DFT results

HSE03 run on SnSSe, sheet finished: calculated smallest direct gap = 1.986 eV
HSE06@PBE run on Al5GaN6 in P31m, -4.5% strain along [0001], no Poisson relaxation finished: calculated smallest direct gap = 5.286 eV
HSE06@PBE run on Ga2AlAs3 in P3m1 finished: calculated smallest direct gap = 1.386 eV
GW (G0W0 from PBEsol) run on CaSO4 in F-43m finished: calculated smallest direct gap = 8.128 eV
GGA-PBEsol run on Zn2SiO4 in I-42d, +3.6% uniaxial deformation along [001] finished: calculated smallest direct gap = 2.742 eV; vs experimental value: unstrained Zn2SiO4 (willemite, R-3): band gap = 5.4 eV
PBE0@PBE run on ordered Ge0.5Si0.5O2 in Cmmm finished: calculated smallest direct gap = 5.277 eV
GGA-PBE run on Mg2LaTe3F in P-6m2, biaxially strained by +2.4% in the (0001) plane, cell otherwise fixed finished: calculated smallest direct gap = 1.419 eV
PBE+D3(BJ) run on InBNAs in P-6m2 finished: calculated smallest direct gap = 0.700 eV